DFT results

r2SCAN+rVV10//rev-vdW-DF2 gives SiHCl3 adsorbed on silicon-terminated PtSi(011) (lattice axes b < a < c) with a precoverage of 17.7 Pt per nm² (surface cell area 1.58 nm²) (remark: the same calculation in rev-vdW-DF2 missed its lab check on clean surfaces; an adsorbed state may be short-lived; it may split as it lands; it binds differently on the clean surface) a ΔE_ads relative to the clean surface (positive = weaker adsorption) of -0.41 eV.

optB88-vdW//rev-vdW-DF2 predicts that HCOO adsorbed on the Mo(110) surface precovered with 1.7 × 10^14 (CH3)3CN/cm² (surface cell area 1.75 nm²) (remark: the same calculation in rev-vdW-DF2 missed its lab check on clean surfaces; the clean surface's cell may differ in width) has a ΔE_ads relative to the clean surface (positive = weaker adsorption) of -0.13 eV.

optB88-vdW//rev-vdW-DF2 gives atomic O adsorbed on Ru(10-15) precovered with 0.6 cymene per nm² (1.69 nm² cell, cymene: p-cymene) (remark: the same calculation in rev-vdW-DF2 missed its lab check on clean surfaces; the search may have missed a lower arrangement of the layer; the clean surface's cell may differ in width) a ΔE_ads relative to the clean surface (positive = weaker adsorption) of -0.05 eV.

r2SCAN+rVV10//rev-vdW-DF2 predicts that SiH3CH3 on the Co/Si-terminated (100) surface of CoSi at an initial Cl coverage of 8.5 atoms nm⁻² (surface cell area 1.17 nm²) (remark: the same calculation in rev-vdW-DF2 missed its lab check on clean surfaces; the surface itself rearranges; it may split as it lands; the slab's lower magnetic state isn't used; it binds differently on the clean surface) has a ΔE_ads relative to the clean surface (positive = weaker adsorption) of 1.20 eV.

r2SCAN+rVV10//rev-vdW-DF2 gives NO adsorbed on a (111) iridium surface already carrying 1.9 ethylcyclopentadienyl ligands per square nanometer (surface cell area 1.61 nm²) (remark: the same calculation in rev-vdW-DF2 missed its lab check on clean surfaces; the layer rearranges into a lower form than its reference; the clean surface's cell may differ in width) a ΔE_ads relative to the clean surface (positive = weaker adsorption) of -0.09 eV.

rev-vdW-DF2 predicts that SiH3SiHSiH3 adsorbed on Ni/Si-terminated NiSi(111) precovered with 1.3 iPr-amd per nm² (1.54 nm² cell, iPr-amd: N,N'-diisopropylacetamidinate) (remark: this method missed its lab check on clean surfaces; an adsorbed state may be short-lived; the clean surface's cell may differ in width) has a ΔE_ads relative to the clean surface (positive = weaker adsorption) of 0.23 eV.

RPBE//rev-vdW-DF2 predicts that HCOO on acac-precovered Rh(211) (1.7 acac/nm²) (1.78 nm² cell, acac: acetylacetonate) (remark: the same calculation in rev-vdW-DF2 missed its lab check on clean surfaces; the clean surface's cell may differ in width) has a ΔE_ads relative to the clean surface (positive = weaker adsorption) of 0.08 eV.

RPBE//rev-vdW-DF2 predicts that adsorbed SiH3CH3 on the Si-terminated CoSi2(111) slab with a preadsorbed acac coverage of 3.4 nm⁻² (1.49 nm² cell, acac: acetylacetonate) (remark: the same calculation in rev-vdW-DF2 missed its lab check on clean surfaces; the surface itself rearranges; the layer has a lower arrangement that the search missed; the clean surface's cell may differ in width) has a ΔE_ads relative to the clean surface (positive = weaker adsorption) of 0.09 eV.